First-principles data

Within r2SCAN+rVV10, the (110) surface plane of luzonite-type In0.75Ga0.25As (space group P-43m, #215) (outermost layer InGaAs2, subsurface As, from the bulk band edges) is found to have an ionization potential (IP) of 5.2 eV.

Within r2SCAN+rVV10, the (10-2) surface plane of BiScSe3 (space group P21/m, #11) (outermost layer Se, subsurface BiSe, Sc and Se, from the bulk band edges) is found to have an ionization potential (IP) of 5.7 eV.

Within HSE, the (11-20) surface plane of Gd6MoO12 (space group R-3, #148) (outermost layer Gd, subsurface O, from the bulk band edges) is found to have an ionization potential (IP) of 4.7 eV.

The (101) surface of Ba2SrO3 (space group Immm) (ending in BaO over SrO, from the bulk band edges) was studied in HSE, where its ionization potential (IP) equals 3.8 eV.

Within HSE, the (10-11) surface plane of Al4Ga2O9 (space group P-3c1, #165) (outermost layer 3 O, subsurface GaAl2, from the bulk band edges) is found to have an ionization potential (IP) of 9.3 eV.

Within r2SCAN+U, the (100) surface plane of Ca2Ni3O8 (space group C2/m, #12) (outermost layer Ca, subsurface 4 O, from the bulk band edges) is found to have an ionization potential (IP) of 3.1 eV.

Within HSE, the (001) surface of Sr3Al2N4 (space group Pnna) (ending in 2 Sr over Sr, from the bulk band edges) is found to have an ionization potential (IP) of 2.7 eV.

The (001) surface plane of ordered CaSe0.8S0.2 (space group Immm, #71) (outermost layer half a layer of CaS, subsurface CaSe, from the bulk band edges) was studied in HSE, where its ionization potential (IP) equals 5.0 eV.

The (011) surface of monazite-type LaAsO4 (space group P21/c) (ending in O over O and LaAs, from the bulk band edges) was studied in r²SCAN, where its ionization potential (IP) equals 7.6 eV.

The (0001) surface plane of PbSnTe2 (space group R-3m, #166) (outermost layer half a layer of Pb, subsurface Te, from the bulk band edges) was studied in HSE, where its ionization potential (IP) equals 3.9 eV.

The (10-11) surface of SmH3 (space group P-3c1) (ending in 2 H over H and Sm, from the bulk band edges) was studied in r²SCAN (remark: 4f levels left out), where its ionization potential (IP) equals 4.2 eV.

The (01-12) surface plane of Cr2H6In3KO14 (space group R-3m, #166) (outermost layer O, subsurface 2 O, O and Cr, from the bulk band edges) was studied in HSE, where its ionization potential (IP) equals 8.7 eV.

The (10-1) surface plane of 4M-yttrium selenide fluoride (outermost layer Se, subsurface Y (out of YSe) and Se, from the bulk band edges) was studied in r²SCAN, where its ionization potential (IP) equals 6.2 eV.

The (101) surface plane of CuInO3SSr2 (space group P4/nmm, #129) (outermost layer O, subsurface In, from the bulk band edges) was studied in HSE, where its ionization potential (IP) equals 4.1 eV.

Within HSE, the (110) surface plane of S3SiSn (space group P21/c, #14) (outermost layer Sn, subsurface 3 S, from the bulk band edges) is found to have an ionization potential (IP) of 6.0 eV.

The (0001) surface plane of O9Si3SrTi (space group P-6c2, #188) (outermost layer half a layer of SrTi, subsurface 3 O, from the bulk band edges) was studied in r²SCAN, where its ionization potential (IP) equals 4.1 eV.

Within HSE, the (10-11) surface plane of huntite-type yttrium gallium borate (outermost layer O, subsurface O and B, from the bulk band edges) is found to have an ionization potential (IP) of 8.5 eV.

Within HSE, the (112) surface plane of Ag2GeMgS4 (space group I-4, #82) (outermost layer S, subsurface 2 S, from the bulk band edges) is found to have an ionization potential (IP) of 7.1 eV.

Within HSE, the (11-20) surface plane of GeNaNd3S7 (space group P63, #173) (outermost layer half a layer of Na2Ge2S2, subsurface 2 S, from the bulk band edges) (remark: 4f levels left out) is found to have an ionization potential (IP) of 5.8 eV.

Within r2SCAN+rVV10, the (210) surface plane of BeCd3Te4 (space group P-43m, #215) (outermost layer half a layer of Cd, subsurface Te, Cd (out of CdBe) and Te, from the bulk band edges) is found to have an ionization potential (IP) of 5.1 eV.

The (110) surface of NH4CoPO4·H2O (space group Pmn21) (ending in H over half a plane of H, O and O, from the bulk band edges) was studied in HSE, where its ionization potential (IP) equals 5.9 eV.

Within r²SCAN, the (01-12) surface of YScO3 (space group R-3) (ending in O over O and Y, from the bulk band edges) is found to have an ionization potential (IP) of 5.4 eV.

The (110) surface plane of Ag2GeS2Se (space group Cmc21, #36) (outermost layer GeSeS, subsurface Ag, from the bulk band edges) was studied in HSE, where its ionization potential (IP) equals 6.2 eV.

The (110) surface plane of stannite-type copper iron tin selenide (outermost layer FeSnSe2, subsurface Se, from the bulk band edges) was studied in r²SCAN, where its ionization potential (IP) equals 5.4 eV.

Within HSE, the (0001) surface plane of FeNiSb2Ti2 (space group R3m, #160) (outermost layer Sb, subsurface Ni, from the bulk band edges) is found to have an ionization potential (IP) of 5.4 eV.

Within r²SCAN, the (111) surface of cubic Sc2O3 (space group Ia-3) (ending in 3 O over 3 O and 3 O, from the bulk band edges) is found to have an ionization potential (IP) of 6.8 eV.

The (010) surface plane of brownmillerite-type Ca2FeGaO5 (outermost layer half a layer of O, subsurface Ca, from the bulk band edges) was studied in HSE, where its ionization potential (IP) equals 5.2 eV.

The (010) surface plane of Cu3OPSe3 (space group Cm, #8) (outermost layer CuPOSe, subsurface Cu, from the bulk band edges) was studied in HSE, where its ionization potential (IP) equals 5.7 eV.

Within r²SCAN, the (0001) surface of Na2Nb2(P2O7)3 (space group P63/m) (ending in half a plane of Na over Nb, from the bulk band edges) is found to have an ionization potential (IP) of 7.1 eV.

The (101) surface of SrRuO4 (space group I41/a) (ending in O over O, Ru and O, from the bulk band edges) was studied in HSE, where its ionization potential (IP) equals 7.9 eV.

Within HSE, the (010) surface plane of Ba2InLaTe5 (space group Cmc21, #36) (outermost layer Te, subsurface Te, from the bulk band edges) is found to have an ionization potential (IP) of 6.0 eV.

The (10-1) surface of LiBa2GaS4 (space group P21/m) (ending in Li over Ba, from the bulk band edges) was studied in HSE, where its ionization potential (IP) equals 4.6 eV.